Simulation summary

Compound, System, Method, Remark, Result
"H-covered Si(001)-2×1, with its top layer of Ge", "reaction H* + H* → H2(g) (recombinative desorption) with one atom from each of two neighbouring top atoms that aren't dimerised (GeH-H and GeH-H), 2.36 nm² cell", r2SCAN+rVV10, -, "R(H-H) in the transition-state geometry, new bond 0.78 Å; R(Ge-H) in the transition-state geometry, shorter of the two bonds broken 2.15 Å; TS bond length of the longer of the two Ge–H bonds that are cleaved 2.64 Å; lower bound on the imaginary frequency of the transition state 477 cm^-1"
otherwise H-covered Si(001)-2×1, "reaction SnH2* → Sn* + H2(g) (elimination from an adsorbed fragment; the group's H leaves with one of its own H atoms) bridging neighbouring atoms of two dimers in one row (Si and Si), 2.36 nm² cell", r2SCAN+rVV10, -, "H-H distance at the transition state (a bond that the reaction forms) 1.37 Å; Sn-H distance at the transition state (a bond that the reaction breaks, shorter of two) 1.78 Å; Sn-H distance at the transition state (a bond that the reaction breaks, longer of two) 1.92 Å; lower bound on the imaginary frequency of the transition state 1240 cm^-1"
amorphous SiO2 with 4.1 × 10¹⁴ OH groups/cm², "reaction O-H* + SiH2Me2 → O-SiHMe2* + H2 (first ligand exchange), 1.45 nm² cell", r2SCAN+rVV10, one patch of a glass that a learned potential made, "H-H distance at the transition state (a bond that the reaction forms) 1.03 Å; TS bond length of the new Si-O bond 1.87 Å; TS bond length of the new H-O bond 1.48 Å; O-H distance at the transition state (a bond that the reaction breaks, shorter of two) 1.04 Å; O-H distance at the transition state (a bond that the reaction breaks, longer of two) 1.18 Å; TS bond length of the scissile Si-H bond 1.72 Å"
H-passivated Ge(001)-(2×1) with −1.5% biaxial in-plane strain, "reaction H* + H* → H2(g) (recombinative desorption) with one atom from each of two neighbouring top atoms that aren't dimerised (GeH-H and GeH-H), 2.48 nm² cell", r2SCAN+rVV10, -, "R(H-H) in the transition-state geometry, new bond 0.76 Å; R(Ge-H) in the transition-state geometry, shorter of the two bonds broken 2.54 Å; TS bond length of the longer of the two Ge–H bonds that are cleaved 2.63 Å; lower bound on the imaginary frequency of the transition state 332 cm^-1"